First-principles data

Compound	Case	Functional	Remark	Gain of s electrons in the atom's sphere (relative to the same atom without the defect)
amorphous InGaZnO4	Zn atom (with a share of the trapped electrons; neighbours O at 1.97, 2.04 and 2.05 Å; nearest metal Ga at 2.50 Å; 4.31 Å from the defect) at interstitial H (charge -1; as a hydroxyl; nearest metals Ga at 2.2 Å, Zn at 2.3 Å, Ga at 2.7 Å, Ga at 2.7 Å and In at 3.0 Å)	DFT-r2SCAN	a learned potential made the glass; metals trap two of the electrons, and in HSE06 such forms are almost never as stable as charge +1	0.08